{"compound": "Fe_1 on Ni(100)", "method": "transition-state theory on RPBE", "remark": "the same calculation in r2SCAN+rVV10 missed its lab check on barriers; the prefactor is assumed, and may be tenfold off", "rate per path of the adatom exchange mechanism with a surface-layer atom at 25 °C [s⁻¹]": 3.9e-06, "rate per path of the adatom exchange mechanism with a surface-layer atom at 100 °C [s⁻¹]": 0.016, "rate per path of the adatom exchange mechanism with a surface-layer atom at 250 °C [s⁻¹]": 210, "rate per path of the adatom exchange mechanism with a surface-layer atom at 400 °C [s⁻¹]": 40000}
{"compound": "Al(C2H5)Cl(ads) → Al(C2H5)(ads) + Cl(ads) on Al-terminated D023-ZrAl3(110)", "method": "rev-vdW-DF2", "remark": "this method missed its lab check", "transition-state energy relative to the adsorbed reactant [eV]": 0.12}
{"compound": "Pd_5 cluster on monolayer MoTe2", "system": "lowest form found, unreacted with the surface", "method": "PBEsol", "remark": "the same calculation in r2SCAN+rVV10 missed its lab check", "−E_form per atom of the adsorbed cluster, relative to isolated adatoms (positive = stable) [eV]": 0.19, "energy per atom relative to the bulk metal [eV]": 1.30, "average binding energy per atom of the supported cluster, free-atom reference (positive = bound) [eV]": 3.14}
{"compound": "single Mg adatom on uncoated GaAs(110)", "system": "unreacted with the surface", "method": "rev-vdW-DF2", "remark": "the same calculation in r2SCAN+rVV10 missed its lab check", "atomic binding energy to the surface, referenced to the atom in vacuum (positive if bound) [eV]": 1.29}
{"compound": "amorphous multicomponent oxide with In, Ga and Zn cations in a mole ratio of 10:1:1", "system": "Zn atom (bonded to 4 O; 3.66 Å from the defect) at interstitial H (charge +1; as a hydroxyl; nearest metals In at 2.6 Å, Ga at 2.7 Å, In at 2.7 Å, In at 3.3 Å and In at 3.4 Å)", "method": "r2SCAN", "remark": "such values missed their lab check; a learned potential made the glass; includes a lasting rearrangement of the glass", "⁶⁷Zn quadrupolar coupling constant C_Q [MHz]": 18.8, "EFG asymmetry parameter η": 0.06}
{"compound": "reaction Ti(N(CH3)2)3Cp(g) + Si2H6(g) → TiSi2(s) + CpH(g) + 3 CH3NCH2(g) + 4 H2(g)", "method": "ωB97M(2) with measured sublimation enthalpies and rev-vdW-DF2's formation energy of the solid", "remark": "the same calculation in ωB97M-V missed its lab check", "ΔH_298K for the reaction [eV]": 3.15}
{"compound": "bare (0001) surface of α-Al2O3", "system": "O atom (bonded to C, and to Al of the surface; O-C 1.17 Å, O-surface Al 2.05 Å; one of 2 alike) of intact adsorbed dicobalt hexacarbonyl tert-butylacetylene, coverage 0.73 per nm²", "method": "r²SCAN+rVV10", "remark": "a bond of the surface opens", "height relative to the topmost heavy atom of the surface before adsorption [Å]": 2.2}
{"compound": "InGaZnO4", "space_group": "P2/m, monoclinic", "system": "vacant zinc site complexed with nitrogen substituting for oxygen (Va_{Zn}–N_{O}), with its cations ordered, on the O site with 2 Ga + 2 Zn neighbours at a mean 1.99 Å, net spin 1 μB at charge +2 and 2 μB at charge +1, in a metastable form at charge +2", "method": "HISS + one-dimensional multiphonon theory with HSE06 coupling", "remark": "the same atoms are lower as another defect; from an extrapolated curve; other routes probably dominate; such values missed their lab check badly, and real capture can be far faster", "σ_n (direct multiphonon, 300 K, q = +2) [cm²]": 8e-16}
{"compound": "monoclinic ZrO2", "space_group": "P21/c", "system": "C on O's site next to N on O's site, charge +2, spin 1/2, on the O site with 3 Zr at a mean 2.09 Å and the O site with 3 Zr at a mean 2.09 Å, about C1 symmetry, nucleus: N with 1 C at 1.23 Å and 3 Zr at 2.28 to 2.66 Å, part of the defect, 1.23 Å from the atom with the most spin", "method": "HSE06", "isotropic hyperfine parameter A_iso of ¹⁴N [MHz]": -0.10, "dipolar hyperfine coupling T of ¹⁴N (A∥ = A_iso + 2T) [MHz]": 9.91, "e²Qq/h (¹⁴N) [MHz]": 2.23, "EFG asymmetry parameter η": 0.89, "spin-up minus spin-down electron count in the atom's Voronoi cell [electrons]": 0.203, "N_s↑ − N_s↓ in the atom's PAW sphere [electrons]": 0.002}
{"compound": "O diffusion along the Σ11 (113)[1-10] symmetric tilt grain boundary in bcc Mo", "method": "PBEsol", "remark": "the same calculation in r2SCAN missed its lab check", "E_m(O_i) along [1-10] [eV]": 0.65, "E_m(O_i) along [33-2] [eV]": 2.80}
{"compound": "amorphous gallium zinc oxide with an atomic Ga:Zn ratio of 2:1", "system": "O atom (bonded to 2 Ga and 1 Zn; 2.60 Å from the defect) at an O vacancy holding one H (charge -1; as H on metal; the missing O was bonded to 3 Ga; nearest metals Ga at 1.2 Å, Ga at 1.8 Å, Ga at 2.8 Å, Ga at 2.9 Å and Zn at 3.5 Å)", "method": "r2SCAN", "remark": "such values missed their lab check; a learned potential made the glass; metals trap two of the electrons", "¹⁷O quadrupole coupling constant (C_Q) [MHz]": 5.91, "EFG asymmetry parameter η": 0.34}
{"compound": "RuO4 adsorbed on Cl-terminated Si(111), with one Cl on each top Si atom", "system": "coverage 0.87 per nm², intact", "method": "r²SCAN+rVV10", "remark": "at best metastable, as a reacted form is lower in r2SCAN+rVV10", "surface distortion energy [eV]": 0.00, "adsorbate strain energy (distortion/interaction analysis) [eV]": 0.00, "interaction energy of the deformed adsorbate and surface [eV]": -0.27, "E_c^nl contribution to E_ads [eV]": -0.18, "change in vibrational zero-point energy (ZPE) due to adsorption [eV]": 0.01, "highest normal-mode wavenumber of the adsorbate in the harmonic approximation [cm⁻¹]": 986}